Simulation summary

GaF₃ + CH₃C(O)OH → Ga(CH₃C(O)O)F₂ + HF (protonolysis, gas phase) by PBE0-D3(BJ)//ωB97X-D3(BJ) (remark: the same calculation in ωB97M-V missed its lab check on activation energies; the saddle lies below the separated products) => singlet TS enthalpy relative to isolated reactants (T = 298 K) -68.9 kJ mol⁻¹
metathesis reaction MoF₆ + In(CH₃)₃ → Mo(CH₃)F₅ + In(CH₃)₂F in the gas phase by ωB97M-V//ωB97X-D3(BJ) (ωB97X-V for some structures) (remark: not checked against measurements) => singlet TS enthalpy relative to isolated reactants (T = 298 K) 31.1 kJ mol⁻¹
gas-phase ligand exchange Pt(CH3)3Cp + SiH3N(CH3)2 → Pt(N(CH3)2)(CH3)2Cp + SiH3CH3 by PW6B95-D3(BJ)//ωB97X-D3(BJ) (remark: not checked against measurements) => singlet TS enthalpy relative to isolated reactants (T = 298 K) 176.5 kJ mol⁻¹
RhCl₃ + (CH₃)₂NNH₂ → Rh(CH₃N(CH₃)NH)Cl₂ + HCl (protonolysis, gas phase) by ωB97M-V//ωB97X-D3(BJ) (remark: this method missed its lab check on activation energies; the saddle lies below the separated products; a ground state's spin is unsure) => singlet TS enthalpy relative to isolated reactants (T = 298 K) -140.8 kJ mol⁻¹
gas-phase protolysis Ti(CH3)2Cp2 + HCOOH → Ti(HCOO)(CH3)Cp2 + CH4 by PBE0-D3(BJ)//ωB97X-D3(BJ) (remark: the same calculation in ωB97M-V missed its lab check on activation energies) => singlet TS enthalpy relative to isolated reactants (T = 298 K) 22.5 kJ mol⁻¹
Co(acac)2(g) + OH(g) → Co(CH₃C(O)CHC(CH₂)O)(acac)(g) + H₂O(g), acac: acetylacetonate by PW6B95-D3(BJ)//ωB97X-D3(BJ) (remark: the same calculation in ωB97M-V missed its lab check on activation energies) => activation enthalpy at 298 K (from separated reactants, quintet path) -13.4 kJ/mol
GaH₂(C₂H₅) + H₂ → GaH₃ + C₂H₆ (gas-phase protonolysis) by CCSD(T)//ωB97X-D3(BJ) (remark: the same calculation in ωB97M-V missed its lab check on activation energies; its basis overbinds saddles with such heavy atoms, so the barrier is probably too low) => singlet TS enthalpy relative to isolated reactants (T = 298 K) 126.1 kJ mol⁻¹
the gas-phase oxidative addition Rh(EtCp)(CO) + CH3OH → RhH(CH3O)(EtCp)(CO) by r²SCAN-D4//ωB97X-D3(BJ) (remark: the same calculation in ωB97M-V missed its lab check on activation energies) => singlet TS enthalpy relative to isolated reactants (T = 298 K) -28.1 kJ mol⁻¹
the gas-phase protolysis Nb(CH3O)Cl4 + CH3OH → Nb(CH3O)2Cl3 + HCl by PBE0-D3(BJ)//ωB97X-D3(BJ) (remark: the same calculation in ωB97M-V missed its lab check on activation energies) => singlet TS enthalpy relative to isolated reactants (T = 298 K) -9.5 kJ mol⁻¹
Ta(CH₃)₃Cl₂ + PH₃ → Ta(CH₃)₃(PH₂)Cl + HCl (gas-phase protonolysis) by r²SCAN-D4//ωB97X-D3(BJ) (remark: the same calculation in ωB97M-V missed its lab check on activation energies; the saddle lies below the separated products) => singlet TS enthalpy relative to isolated reactants (T = 298 K) 129.1 kJ mol⁻¹
gas-phase protolysis Pt(CH3)3Cp + PH3 → Pt(CH3)2(PH2)Cp + CH4 by r²SCAN-D4//ωB97X-D3(BJ) (remark: the same calculation in ωB97M-V missed its lab check on activation energies) => singlet TS enthalpy relative to isolated reactants (T = 298 K) 139.0 kJ mol⁻¹
gas-phase abstraction by H from Ir(N,N'-dimethylacetamidinate)(CO)₂, giving Ir(CH₃NC(CH₃)NCH₂)(CO)₂ + H₂, Me-amd: N,N'-dimethylacetamidinate by ωB97M-V//ωB97X-D3(BJ) (remark: this method missed its lab check on activation energies) => ΔH‡ (298 K, doublet path, vs. separated reactants) 13.4 kJ mol⁻¹
gas-phase addition of SiH₂Cl₂ to VOCl₃ to form V(SiH₂ClO)Cl₄ by r²SCAN-D4//ωB97X-D3(BJ) (remark: not checked against measurements) => singlet TS enthalpy relative to isolated reactants (T = 298 K) 98.1 kJ mol⁻¹
GeH₃I + HI → GeH₂I₂ + H₂ (gas-phase protonolysis) by ωB97M-V//ωB97X-D3(BJ) (remark: this method missed its lab check on activation energies) => singlet TS enthalpy relative to isolated reactants (T = 298 K) 153.5 kJ mol⁻¹
gas-phase oxidative addition TaHCp2 + HF → TaH2Cp2F by PW6B95-D3(BJ)//ωB97X-D3(BJ) (remark: the same calculation in ωB97M-V missed its lab check on activation energies; strong spin-orbit coupling is left out) => singlet TS enthalpy relative to isolated reactants (T = 298 K) -27.5 kJ mol⁻¹
Sn(CH₃)₄ + HBr → Sn(CH₃)₃Br + CH₄ (gas-phase protonolysis) by PW6B95-D3(BJ)//ωB97X-D3(BJ) (remark: the same calculation in ωB97M-V missed its lab check on activation energies) => singlet TS enthalpy relative to isolated reactants (T = 298 K) 70.6 kJ mol⁻¹
the gas-phase ligand exchange TaF5 + GeH4 → TaHF4 + GeH3F by ωB97M-V//ωB97X-D3(BJ) (remark: not checked against measurements; the saddle lies below the separated products) => singlet TS enthalpy relative to isolated reactants (T = 298 K) 91.7 kJ mol⁻¹
vapor-phase conversion of Al(CH₃)₃ and NH₂ into Al(CH₂)(CH₃)₂ and NH₃ by an abstraction mechanism by PBE0-D3(BJ)//ωB97X-D3(BJ) (remark: the same calculation in ωB97M-V missed its lab check on activation energies; the saddle lies below the separated products) => ΔH‡ (298 K, doublet path, vs. separated reactants) -47.1 kJ mol⁻¹
metathesis reaction Al(CH₃)₂Cl + SnCl₄ → Al(CH₃)Cl₂ + Sn(CH₃)Cl₃ in the gas phase by ωB97M-V//ωB97X-D3(BJ) (remark: not checked against measurements) => singlet TS enthalpy relative to isolated reactants (T = 298 K) -4.2 kJ mol⁻¹
gas-phase ligand exchange Mo((CH3)3CN)2(N(CH3)2)2 + SiH2Cl2 → Mo((CH3)3CN)2(N(CH3)2)Cl + SiH2ClN(CH3)2 by r²SCAN-D4//ωB97X-D3(BJ) (remark: not checked against measurements) => singlet TS enthalpy relative to isolated reactants (T = 298 K) 3.3 kJ mol⁻¹
gas-phase ligand exchange MoO₂F₂ + (CH₃)₂NNH₂ → MoO₂(CH₃N(CH₃)NH)F + HF by PW6B95-D3(BJ)//ωB97X-D3(BJ) (remark: the same calculation in ωB97M-V missed its lab check on activation energies; the saddle lies below the separated products) => singlet TS enthalpy relative to isolated reactants (T = 298 K) -1.6 kJ mol⁻¹
the gas-phase ligand exchange WHCl4 + SiH4 → WH2Cl3 + SiH3Cl by r²SCAN-D4//ωB97X-D3(BJ) (ωB97X-V for some structures) (remark: not checked against measurements; strong spin-orbit coupling is left out) => ΔH‡ (298 K, doublet path, vs. separated reactants) 40.4 kJ mol⁻¹
gas-phase reaction Hf(CH3O)(MeCp)2(CH3) + HOSiH2OSiH2OH → Hf(OSiH2OSiH2OH)(MeCp)2(CH3) + CH3OH, path: proton relay through the neighboring OH; second reactant: a molecular model of a pair of neighbouring silanols; surface modeled: silica by PBE0-D3(BJ)//ωB97X-D3(BJ) (remark: not checked against measurements; the direct proton transfer may be lower) => singlet TS enthalpy relative to isolated reactants (T = 298 K) -12.5 kJ mol⁻¹
WHCl₅ + H₂ → WH₂Cl₄ + HCl (gas-phase protonolysis) by PW6B95-D3(BJ)//ωB97X-D3(BJ) (remark: the same calculation in ωB97M-V missed its lab check on activation energies; a lower saddle may exist) => singlet TS enthalpy relative to isolated reactants (T = 298 K) 89.8 kJ mol⁻¹
gas-phase protolysis Pt(acac)2 + (CH3)2NNH2 → Pt(CH3N(CH3)NH)(acac) + Hacac, Hacac: acetylacetone (enol), acac: acetylacetonate by ωB97M-V//ωB97X-D3(BJ) (remark: this method missed its lab check on activation energies; part of the path wasn't followed, so the barrier may be higher) => singlet TS enthalpy relative to isolated reactants (T = 298 K) 87.8 kJ mol⁻¹
the gas-phase protolysis Nb(CH3O)5 + HCl → Nb(CH3O)4Cl + CH3OH by r²SCAN-D4//ωB97X-D3(BJ) (remark: the same calculation in ωB97M-V missed its lab check on activation energies) => singlet TS enthalpy relative to isolated reactants (T = 298 K) -32.7 kJ mol⁻¹
the gas-phase ligand exchange RhH(CO)4 + Ga(CH3)3 → Rh(CH3)(CO)4 + GaH(CH3)2 by PW6B95-D3(BJ)//ωB97X-D3(BJ) (remark: not checked against measurements; a far lower saddle may exist) => singlet TS enthalpy relative to isolated reactants (T = 298 K) 160.4 kJ mol⁻¹
Ta(CH₃O)₄(NH₂) + NH₃ → Ta(CH₃O)₃(NH₂)₂ + CH₃OH (gas-phase protonolysis) by PW6B95-D3(BJ)//ωB97X-D3(BJ) (remark: the same calculation in ωB97M-V missed its lab check on activation energies; the saddle lies below the separated products) => singlet TS enthalpy relative to isolated reactants (T = 298 K) 22.6 kJ mol⁻¹
NbCl₅ + PH₃ → Nb(PH₂)Cl₄ + HCl (gas-phase protonolysis) by ωB97M-V//ωB97X-D3(BJ) (remark: this method missed its lab check on activation energies) => singlet TS enthalpy relative to isolated reactants (T = 298 K) 83.8 kJ mol⁻¹
RuOF₃I + HI → RuOF₂I₂ + HF (gas-phase protonolysis) by CCSD(T)//ωB97X-D3(BJ) (remark: the same calculation in ωB97M-V missed its lab check on activation energies; its basis overbinds saddles with such heavy atoms, so the barrier is probably too low) => singlet TS enthalpy relative to isolated reactants (T = 298 K) 22.2 kJ mol⁻¹
gas-phase ligand exchange AlH(CH3CH(CH3)O)(CH3) + SiH4 → AlH2(CH3CH(CH3)O) + SiH3CH3 by PBE0-D3(BJ)//ωB97X-D3(BJ) (remark: not checked against measurements) => singlet TS enthalpy relative to isolated reactants (T = 298 K) 91.9 kJ mol⁻¹
the gas-phase protolysis Ru(CH3O)F4 + CH3OH → Ru(CH3O)2F3 + HF by PW6B95-D3(BJ)//ωB97X-D3(BJ) (remark: the same calculation in ωB97M-V missed its lab check on activation energies; spin-contaminated) => ΔH‡ (298 K, doublet path, vs. separated reactants) -22.9 kJ mol⁻¹